GaSbTa₂O₈ (P2) | DFT-PBEsol (remark: doubtful: the cell and its end members may not have kept one structure) | energy of mixing from SbTaO4 and GaTaO4 in the Pnc2 structure 29.28 meV/atom